Simulation summary

* Ga–Ba pair (neutral atoms, isolated), CM-frame energies, classical scattering off the repulsive wall of the lowest electronic state found: scalar-relativistic LDA (remark: not checked against measurements) cross section for momentum transfer at an energy of 100 eV 4.87 Å², cross section for momentum transfer at an energy of 300 eV 2.99 Å², cross section for momentum transfer at an energy of 1000 eV 1.67 Å², cross section for momentum transfer at an energy of 3000 eV 0.878 Å²
* Na–Y pair (neutral atoms, isolated), CM-frame energies, classical scattering off the repulsive wall of the lowest electronic state found: scalar-relativistic PBE0 (remark: not checked against measurements) cross section for momentum transfer at an energy of 100 eV 3.46 Å², cross section for momentum transfer at an energy of 300 eV 1.90 Å², cross section for momentum transfer at an energy of 1000 eV 0.941 Å², cross section for momentum transfer at an energy of 3000 eV 0.429 Å²
* Cu–Hg pair (neutral atoms, isolated), CM-frame energies, classical scattering off the repulsive wall of the lowest electronic state found: scalar-relativistic CCSD(T) (remark: not checked against measurements) cross section for momentum transfer at an energy of 100 eV 4.70 Å², cross section for momentum transfer at an energy of 300 eV 3.00 Å²
* Li–Ar pair (neutral atoms, isolated), CM-frame energies, classical scattering off the repulsive wall of the lowest electronic state found: scalar-relativistic ωB97M-V (remark: not checked against measurements) cross section for momentum transfer at an energy of 100 eV 1.68 Å², cross section for momentum transfer at an energy of 300 eV 0.737 Å², cross section for momentum transfer at an energy of 1000 eV 0.273 Å², cross section for momentum transfer at an energy of 3000 eV 0.0870 Å²
* Se–Sr pair (neutral atoms, isolated), CM-frame energies, classical scattering off the repulsive wall of the lowest electronic state found: scalar-relativistic ωB97M-V (remark: not checked against measurements) cross section for momentum transfer at an energy of 100 eV 4.77 Å², cross section for momentum transfer at an energy of 300 eV 2.85 Å², cross section for momentum transfer at an energy of 1000 eV 1.49 Å², cross section for momentum transfer at an energy of 3000 eV 0.785 Å²
* Li–Sc pair (neutral atoms, isolated), CM-frame energies, classical scattering off the repulsive wall of the lowest electronic state found: scalar-relativistic CCSD(T) (remark: not checked against measurements) cross section for momentum transfer at an energy of 100 eV 1.66 Å², cross section for momentum transfer at an energy of 300 eV 0.760 Å², cross section for momentum transfer at an energy of 1000 eV 0.292 Å², cross section for momentum transfer at an energy of 3000 eV 0.0999 Å²
* Al–Hf pair (neutral atoms, isolated), CM-frame energies, classical scattering off the repulsive wall of the lowest electronic state found: scalar-relativistic r2SCAN (remark: not checked against measurements) cross section for momentum transfer at an energy of 100 eV 3.91 Å², cross section for momentum transfer at an energy of 300 eV 2.32 Å², cross section for momentum transfer at an energy of 1000 eV 1.18 Å², cross section for momentum transfer at an energy of 3000 eV 0.597 Å²
* O–Tl pair (neutral atoms, isolated), CM-frame energies, classical scattering off the repulsive wall of the lowest electronic state found: scalar-relativistic PBE0 (remark: not checked against measurements) cross section for momentum transfer at an energy of 100 eV 3.24 Å², cross section for momentum transfer at an energy of 300 eV 1.97 Å², cross section for momentum transfer at an energy of 1000 eV 1.01 Å², cross section for momentum transfer at an energy of 3000 eV 0.488 Å²
* Na–Pt pair (neutral atoms, isolated), CM-frame energies, classical scattering off the repulsive wall of the lowest electronic state found: scalar-relativistic Hartree-Fock (remark: not checked against measurements) cross section for momentum transfer at an energy of 100 eV 3.68 Å², cross section for momentum transfer at an energy of 300 eV 2.24 Å², cross section for momentum transfer at an energy of 1000 eV 1.15 Å², cross section for momentum transfer at an energy of 3000 eV 0.575 Å²
* Fe–Lu pair (neutral atoms, isolated), CM-frame energies, classical scattering off the repulsive wall of the lowest electronic state found: scalar-relativistic CCSD(T) (remark: not checked against measurements; less sure, as one determinant describes the pair poorly) cross section for momentum transfer at an energy of 100 eV 3.78 Å², cross section for momentum transfer at an energy of 300 eV 2.51 Å²
* Ne–Ba pair (neutral atoms, isolated), CM-frame energies, classical scattering off the repulsive wall of the lowest electronic state found: scalar-relativistic PBE0 (remark: not checked against measurements; the basis may hold a barely bound electron too tightly) cross section for momentum transfer at an energy of 3000 eV 0.498 Å²
* an isolated pair of neutral Mg and Sr atoms, lowest electronic state found, classical scattering by the repulsive part of the potential, by centre-of-mass energy: scalar-relativistic ωB97M-V (remark: not checked against measurements) cross section for momentum transfer at an energy of 100 eV 3.83 Å², cross section for momentum transfer at an energy of 300 eV 2.03 Å², cross section for momentum transfer at an energy of 1000 eV 0.984 Å², cross section for momentum transfer at an energy of 3000 eV 0.449 Å²
* Ti–Cu pair (neutral atoms, isolated), CM-frame energies, classical scattering off the repulsive wall of the lowest electronic state found: scalar-relativistic LDA (remark: not checked against measurements) cross section for momentum transfer at an energy of 100 eV 3.14 Å², cross section for momentum transfer at an energy of 300 eV 1.92 Å², cross section for momentum transfer at an energy of 1000 eV 1.02 Å², cross section for momentum transfer at an energy of 3000 eV 0.530 Å²
* K–Nb pair (neutral atoms, isolated), CM-frame energies, classical scattering off the repulsive wall of the lowest electronic state found: scalar-relativistic CCSD(T) (remark: not checked against measurements; less sure, as one determinant describes the pair poorly) cross section for momentum transfer at an energy of 100 eV 4.19 Å², cross section for momentum transfer at an energy of 300 eV 2.50 Å², cross section for momentum transfer at an energy of 1000 eV 1.28 Å², cross section for momentum transfer at an energy of 3000 eV 0.615 Å²
* an isolated pair of neutral Rb and Zr atoms, lowest electronic state found, classical scattering by the repulsive part of the potential, by centre-of-mass energy: scalar-relativistic CCSD(T) (remark: not checked against measurements) cross section for momentum transfer at an energy of 100 eV 5.14 Å², cross section for momentum transfer at an energy of 300 eV 3.12 Å², cross section for momentum transfer at an energy of 1000 eV 1.61 Å², cross section for momentum transfer at an energy of 3000 eV 0.839 Å²
* F–Xe pair (neutral atoms, isolated), CM-frame energies, classical scattering off the repulsive wall of the lowest electronic state found: scalar-relativistic LDA (remark: not checked against measurements) cross section for momentum transfer at an energy of 100 eV 3.27 Å², cross section for momentum transfer at an energy of 300 eV 2.01 Å², cross section for momentum transfer at an energy of 1000 eV 0.986 Å², cross section for momentum transfer at an energy of 3000 eV 0.458 Å²